Simulation summary

HfO2 (Pca2_1, No. 29), V_O-Sr_Hf complex, charge +1, spin 1/2, on the O site with 3 Hf at a mean 2.10 Å, about C1 symmetry, nucleus: Hf with 7 O at 2.05 to 2.26 Å, 2.08 Å from the atom with the most spin
functional: PBEsol on HSE06 geometries
remark: this charge is never the stable one; the electron may be partly the host's own; the isotropic part lacks core polarization
A_iso(¹⁷⁷Hf): -16.7 MHz
dipolar ¹⁷⁷Hf hyperfine coupling constant T (A∥ = a_iso + 2T): -0.51 MHz